Simulation summary

1. L10 MnGa in P4/mmm: r2SCAN+rVV10, for the best-conducting or the mean polarisation (remark: above a zero of ε1 at 0.53 eV that is too damped to count) lowest plasmon resonance energy (max-conductivity or avg. polarization) 16.33 eV
2. Nb<sub>3</sub>WTe<sub>2</sub>S<sub>6</sub> in Imm2: r2SCAN, for the best-conducting or the mean polarisation (remark: above a zero of ε1 at 0.90 eV that is too damped to count) lowest plasmon resonance energy (max-conductivity or avg. polarization) 20.91 eV
3. TiTeS in P3m1: r2SCAN+D4, for the best-conducting or the mean polarisation (remark: above a zero of ε1 at 0.29 eV that is too damped to count) lowest plasmon resonance energy (max-conductivity or avg. polarization) 5.86 eV
4. Sr<sub>2</sub>Zn<sub>5</sub>Si<sub>3</sub> in P4mm: r2SCAN, for the best-conducting or the mean polarisation (remark: above a zero of ε1 at 1.17 eV that is too damped to count) lowest plasmon resonance energy (max-conductivity or avg. polarization) 13.39 eV
5. Ti<sub>5</sub>Os in C2/m: r2SCAN, for the best-conducting or the mean polarisation (remark: above a zero of ε1 at 1.26 eV that is too damped to count) lowest plasmon resonance energy (max-conductivity or avg. polarization) 18.62 eV
6. 1T-TiTe<sub>2</sub>: r2SCAN, for the best-conducting or the mean polarisation (remark: above a zero of ε1 at 0.51 eV that is too damped to count) lowest plasmon resonance energy (max-conductivity or avg. polarization) 6.21 eV
7. CsCl-type CoGa: r2SCAN, for the best-conducting or the mean polarisation (remark: above a zero of ε1 at 1.49 eV that is too damped to count) lowest plasmon resonance energy (max-conductivity or avg. polarization) 19.69 eV
8. Ti<sub>5</sub>In<sub>2</sub>Sn in I4/mmm: r2SCAN, for the best-conducting or the mean polarisation (remark: above a zero of ε1 at 0.67 eV that is too damped to count) lowest plasmon resonance energy (max-conductivity or avg. polarization) 14.76 eV
9. Y5GeTe5 in C2/m: r2SCAN, for the best-conducting or the mean polarisation lowest plasmon resonance energy (max-conductivity or avg. polarization) 0.94 eV
10. MnCuAl<sub>2</sub> in P4/mmm: r2SCAN, for the best-conducting or the mean polarisation (remark: above a zero of ε1 at 1.76 eV that is too damped to count) lowest plasmon resonance energy (max-conductivity or avg. polarization) 17.63 eV
11. CaAu3Si in P4/nmm: r2SCAN, for the best-conducting or the mean polarisation (remark: above a zero of ε1 at 7.21 eV that is too damped to count) lowest plasmon resonance energy (max-conductivity or avg. polarization) 11.41 eV
12. hexagonal FeGe: r2SCAN, for the best-conducting or the mean polarisation (remark: above a zero of ε1 at 1.29 eV that is too damped to count) lowest plasmon resonance energy (max-conductivity or avg. polarization) 18.98 eV
13. LaB2C2 in P4/mbm: r2SCAN, for the best-conducting or the mean polarisation lowest plasmon resonance energy (max-conductivity or avg. polarization) 1.54 eV
14. Hf8C3N2 in R-3m: r2SCAN, for the best-conducting or the mean polarisation (remark: above a zero of ε1 at 1.52 eV that is too damped to count) lowest plasmon resonance energy (max-conductivity or avg. polarization) 18.90 eV
15. Nb<sub>2</sub>Cr<sub>2</sub>C<sub>3</sub> in C2/m: r2SCAN, for the best-conducting or the mean polarisation (remark: above a zero of ε1 at 0.46 eV that is too damped to count) lowest plasmon resonance energy (max-conductivity or avg. polarization) 23.24 eV
16. ZrTa<sub>2</sub>N<sub>4</sub> in C2/m: r2SCAN, for the best-conducting or the mean polarisation (remark: above a zero of ε1 at 2.38 eV that is too damped to count) lowest plasmon resonance energy (max-conductivity or avg. polarization) 16.05 eV
17. NaAg<sub>2</sub>Te<sub>2</sub> in P-3m1: r2SCAN, for the best-conducting or the mean polarisation lowest plasmon resonance energy (max-conductivity or avg. polarization) 1.89 eV